Calculated properties

Calculations on the aqueous [Fe(C6H5O3)(H2O)4]²⁺ ion (octahedral, sextet, ligand bound by 1 carbonyl O and 1 phenolic O; ligand, in any protonation state: maltolate) with ωB97M-V/SMD//B3LYP-D4 with no outer waters yield an intrinsic atomic orbital charge on Fe of 1.89 e, an intrinsic atomic orbital charge on the maltolate ligand of -0.40 e, a mean intrinsic atomic orbital charge per water ligand of 0.13 e, an intrinsic atomic orbital charge on the most positive H of 0.449 e and a spin population on Fe of 4.29.

Calculations on [Fe(CH2N5)(H2O)5]⁺ in aqueous solution (octahedral, quintet, ligand bound by 1 ring N; ligand, in any protonation state: 5-aminotetrazolate) with ωB97M-V/SMD//B3LYP-D4 with no outer waters yield an intrinsic atomic orbital charge on Fe of 1.42 e, an intrinsic atomic orbital charge on the 5-aminotetrazolate ligand of -0.79 e, a mean intrinsic atomic orbital charge per water ligand of 0.07 e, an intrinsic atomic orbital charge on the most positive H of 0.436 e and a spin population on Fe of 3.79.

With ωB97M-V/SMD//B3LYP-D4 with no outer waters, we obtain for Fe(CH5N)(H2O)5³⁺ (aq) (octahedral, sextet, ligand bound by 1 amine N; ligand, in any protonation state: methylamine) an intrinsic atomic orbital charge on Fe of 1.99 e, an intrinsic atomic orbital charge on the methylamine ligand of 0.24 e, a mean intrinsic atomic orbital charge per water ligand of 0.15 e, an intrinsic atomic orbital charge on the most positive H of 0.459 e and a spin population on Fe of 4.39.

With ωB97M-V/SMD//B3LYP-D4 with no outer waters, we obtain for the aqueous [Fe(NO2)(H2O)5]²⁺ ion (pentagonal bipyramidal, sextet, ligand bound by 2 O; ligand, in any protonation state: nitrite) an intrinsic atomic orbital charge on Fe of 1.92 e, an intrinsic atomic orbital charge on the NO2 ligand of -0.63 e, a mean intrinsic atomic orbital charge per water ligand of 0.14 e, an intrinsic atomic orbital charge on the most positive H of 0.457 e and a spin population on Fe of 4.36.